When Y8CuSe7 (I4/mmm) is calculated with HSE, the density of states within about 0.4 eV of the Fermi level is 0.388 states/eV per atom.
When As2 Ga4 In1 Sb3 (F222) is calculated with HSE, the calculated widest gap near the Fermi level is 0.418 eV and the calculated gap between filled and empty levels is 0.418 eV.
When Cu1 Ge1 P3 Si1 (Cm) is calculated with PET-OMAD-S (machine-learned potential), the volume is 18.3 Å³ per atom.
We ran rev-vdW-DF2 on the Sb_Mo defect (site 3 of 3) in Mo3 S5 Se3 Ti1 (Cm) (1/6 substitution) (remark: doubtful: it includes the strain energy of another functional's geometry) and found that its substitution energy is 4.25 eV.
When the (110) facet of Al5 In1 (P4/mmm) (d_slab = 8.3 Å) is calculated with HSE (remark: doubtful), the density of states within about 0.2 eV of the Fermi level is 0.351 states/eV per atom.
When BaAgAuSnSe4 (C2) is calculated with r²SCAN, the volume is 29.3 Å³ per atom.
We ran r²SCAN on the Mg_Al defect (site 2 of 4) in kyanite (Al2SiO5) (1/8 substitution) and found that its lattice constant a is 5.618 Å, its lattice constant b is 7.156 Å, its lattice constant c is 7.900 Å, its mean distance from the doped site to its 6 nearest neighbours is 2.025 Å and its change in volume per atom is 1.847 %.
We ran r²SCAN on the (10-10) surface of BaNi2Si (P63/mmc) (13.9 Å film) and found that its mean distance to the nearest neighbour is 2.491 Å, its distance between the film's outermost nuclei is 13.21 Å and its shortest distance between two atoms is 2.293 Å.
When SrPt2In2 (P21/m) is calculated with vdW-DF-cx (remark: doubtful: it includes the strain energy of another functional's geometry), the formation energy is -0.66 eV per atom.
When Ge1 Si6 Sn3 (Cm) is calculated with HSE, the calculated widest gap near the Fermi level is 0.676 eV and the calculated gap between filled and empty levels is 0.676 eV.
When the (10-10) facet of Al3 In2 Pd1 Y3 (P-62m) (d_slab = 18.5 Å) is calculated with GGA-PBEsol, the work function is 3.55 eV.
We ran HSE on Al3 Ga1 La4 O12 (P-1) (remark: doubtful: the cell is unstable against strain in DFT) and found that its bulk modulus is 196 GPa.
When the (100) facet of Au1 La1 Si1 Zn2 (Imm2) (d_slab = 12.7 Å) is calculated with DFT-LDA, the density of states within about 0.2 eV of the Fermi level is 0.488 states/eV per atom.
When a neutral B-on-Ni antisite in ScIr2NiB (P4/mmm) (30-atom cell) is calculated with r²SCAN+rVV10, the density of states within about 0.4 eV of the Fermi level is 0.302 states/eV per atom.
When Co2 Cu3 Pt2 (C2/m) is calculated with r²SCAN, the density of states within about 0.2 eV of the Fermi level is 0.606 states/eV per atom, the spin polarisation near the Fermi level is -47.93 % and the largest spin moment on one atom is 2.059 μB.
We ran MS-PBEl on the V_Pd^0 defect (site 1 of 3) in Pd5 Sn1 (Cmmm) (supercell size: 36 atoms) and found that its density of states within about 0.4 eV of the Fermi level is 0.732 states/eV per atom.
When the Pt_Sn defect in ζ′-Au5Sn (dopant: Pt, 25%) is calculated with HSE (remark: doubtful), the density of states within about 0.4 eV of the Fermi level is 0.309 states/eV per atom.
We ran HSE on Ag1 In1 Ti1 Zn1 (P4mm) and found that its density of states within about 0.4 eV of the Fermi level is 0.416 states/eV per atom.
When Sb substituting for V in 1T-VS2 (P-3m1) (1 in 9) is calculated with HSE06+D3(BJ), the density of states within about 0.4 eV of the Fermi level is 0.108 states/eV per atom, the spin polarisation near the Fermi level is 84.47 %, the net spin moment of the cell is 9 μB and the largest spin moment on one atom is 1.416 μB.
When the Zn_Ca^0 defect in Ca2 N1 Sb1 Zn1 (P4/mmm) (supercell size: 30 atoms) is calculated with v2-sregTM, the density of states within about 0.4 eV of the Fermi level is 0.126 states/eV per atom.
When the (10-11) facet of V7 W6 (R-3m) (d_slab = 8.4 Å) is calculated with SG4, the density of states within about 0.2 eV of the Fermi level is 1.192 states/eV per atom.
We ran HSE on the (110) facet of B2 VTc (d_slab = 10.6 Å) and found that its calculated band gap is 0.00 eV.
We ran HSE on K4SnPbSe2Te2 (Pm) and found that its calculated band gap is 1.40 eV.
We ran r²SCAN+rVV10 on Li1 Se2 V1 (R3m) and found that its hole mass (harmonic mean over directions) is 1.256 m_e.